{"formula": "PbTl2Se2O8", "sg": "R-3m", "xc": "SevenNet-l3i5 (machine-learned potential)", "elastic constant C11 [GPa]": 32.65, "elastic constant C12 [GPa]": 34.82, "elastic constant C13 [GPa]": 10.78, "elastic constant C33 [GPa]": 21.72, "elastic constant C44 [GPa]": 5.43}
{"formula": "AuIn₅Sc", "sg": "P4/mmm", "xc": "DFT (PBEsol)", "density of states within about 0.2 eV of the Fermi level [states/eV per atom]": 0.473, "shear modulus (Hill average) [GPa]": 10.55, "Young's modulus (Hill average) [GPa]": 30.10, "elastic constant C11 [GPa]": 94.16, "elastic constant C12 [GPa]": 43.31, "elastic constant C13 [GPa]": 63.75}
{"formula": "CrF₆Sb", "sg": "R-3", "xc": "hybrid DFT (HSE06)", "remark": "without LO-TO splitting", "highest zone-center phonon [cm-1]": 596}
{"formula": "FeGe₂RuSr", "sg": "F222", "xc": "MACE-MPA-0 (machine-learned potential)", "volume [Å³/atom]": 19}